According to r²SCAN, Zr3Si5C8 (P3m1) (remark: doubtful: the gap is so narrow that the bands may be inverted) has a mean electron effective mass of 0.26 electron masses.
At the HISS level, IrNi3Cu4 (Cmm2) shows a net magnetic moment of 0.4 μB per atom.